{"formula": "LiN3Si2", "sg": "No. 36", "xc": "DFT (r2SCAN)", "m_h* along c [m0]": 0.97, "hole eff. mass (a direction) [m0]": 3.2, "effective mass of holes in the b direction [m0]": 5.4}
{"formula": "C16H14N2OS2", "sg": "No. 5", "xc": "r2SCAN+rVV10", "m*_h (∥ [10−1]) [m0]": 18, "effective mass of holes in the b direction [m0]": 45, "hole effective mass at 26° from the c* axis [m0]": 49}
{"formula": "AsCuNi2O6", "sg": "No. 146", "xc": "r2SCAN+U", "hole effective mass in the ab plane [m0]": 8.0, "m_h* along c [m0]": 11}
{"formula": "Cm5Tc2O12", "sg": "No. 12", "xc": "DFT (r2SCAN)", "effective mass of holes at 8° to the c-axis [m0]": 4.1, "effective mass of holes in the b direction [m0]": 6.3, "hole mass 8° off the bc-plane normal [m0]": 14}
{"formula": "Ba2Cu3FO6Y", "sg": "No. 47", "xc": "DFT (r2SCAN)", "effective mass of holes in the b direction [m0]": 0.45, "hole eff. mass (a direction) [m0]": 0.47, "m_h* along c [m0]": 37}
{"formula": "C10H18CaO5", "sg": "No. 2", "xc": "r2SCAN+rVV10", "hole mass 33° off the bc-plane normal [m0]": 27, "m*_h (14° off [101]) [m0]": 43}
{"formula": "K3NaO6Zr2", "sg": "No. 12", "xc": "DFT (r2SCAN)", "m*_h (17° off [10−1]) [m0]": 2.3, "effective mass of holes in the b direction [m0]": 5.2, "m*_h (10° off [101]) [m0]": 7.8}
{"formula": "C18H14Cl2N2O2", "sg": "No. 2", "xc": "r2SCAN+rVV10", "m*_h (32° off [1−11]) [m0]": 7.2, "m*_h (13° off [10−1]) [m0]": 13, "m_h* (21° from b*) [m0]": 23}
{"formula": "AgCuI4Tl2", "sg": "No. 121", "xc": "r2SCAN+rVV10", "hole effective mass in the ab plane [m0]": 6.9, "m_h* along c [m0]": 2.4}
{"formula": "Ca5SiO4(PO4)2", "sg": "P212121", "xc": "DFT (r2SCAN)", "effective mass of holes in the b direction [m0]": 25, "hole eff. mass (a direction) [m0]": 31}
{"formula": "AuF6Sr2", "sg": "No. 64", "xc": "DFT (r2SCAN)", "m_h* along c [m0]": 46, "effective mass of holes in the b direction [m0]": 50}
{"formula": "C12H16MgO8", "sg": "No. 14", "xc": "r2SCAN+rVV10", "effective mass of holes in the b direction [m0]": 29, "m_h* along c [m0]": 32}
{"formula": "MnGaBr2F", "sg": "P4/mmm", "xc": "r2SCAN+U", "hole effective mass in the ab plane [m0]": 0.63, "m_h* along c [m0]": 0.53}
{"formula": "B2S4Sr", "sg": "No. 14", "xc": "DFT (r2SCAN)", "effective mass of holes at 5° to the c-axis [m0]": 0.65, "hole mass 5° off the bc-plane normal [m0]": 5.6, "effective mass of holes in the b direction [m0]": 9.7}
{"formula": "Br6GeLi2Sn", "sg": "No. 146", "xc": "r2SCAN+rVV10", "hole effective mass in the ab plane [m0]": 1.1, "m_h* along c [m0]": 1.8}
{"formula": "Na8CmSi6O18", "sg": "No. 166", "xc": "DFT (r2SCAN)", "hole effective mass in the ab plane [m0]": 4.9, "m_h* along c [m0]": 25}
{"formula": "SrCaMgF6", "sg": "P-31c", "xc": "DFT (r2SCAN)", "hole effective mass in the ab plane [m0]": 40, "m_h* along c [m0]": 8.4}
{"formula": "CuFe3O16P4", "sg": "No. 6", "xc": "r2SCAN+U", "effective mass of holes in the b direction [m0]": 2.5, "hole eff. mass (a direction) [m0]": 9.7}
{"formula": "Cl2IIn", "sg": "No. 2", "xc": "r2SCAN+rVV10", "hole effective mass at 15° from the c* axis [m0]": 1.1, "hole mass m_h at 11° off the b-axis [m0]": 4.0, "m* of holes at 21° from the a-axis [m0]": 5.5}
{"formula": "Rb2Tl2HgBr6", "sg": "C2/m", "xc": "r2SCAN+rVV10", "m*_h (5° off [101]) [m0]": 0.71, "effective mass of holes in the b direction [m0]": 0.93, "m*_h (∥ [10−1]) [m0]": 3.0}
{"formula": "Br8Cd3Na2", "sg": "No. 12", "xc": "r2SCAN+rVV10", "hole effective mass at 10° from the c* axis [m0]": 1.6, "effective mass of holes in the b direction [m0]": 3.0, "m* of holes at 10° from the a-axis [m0]": 8.0}
{"formula": "Ca2Ag3TaO6", "sg": "C2/m", "xc": "DFT (r2SCAN)", "effective mass of holes in the b direction [m0]": 1.9, "hole mass 8° off the bc-plane normal [m0]": 2.2, "effective mass of holes at 8° to the c-axis [m0]": 5.5}
{"formula": "CdCl2OPb", "sg": "No. 14", "xc": "DFT (r2SCAN)", "effective mass of holes in the b direction [m0]": 1.9, "hole mass 2° off the bc-plane normal [m0]": 3.9, "effective mass of holes at 2° to the c-axis [m0]": 6.8}
{"formula": "Ba2F6Hg", "sg": "No. 71", "xc": "DFT (r2SCAN)", "hole eff. mass (a direction) [m0]": 2.2, "effective mass of holes in the b direction [m0]": 11}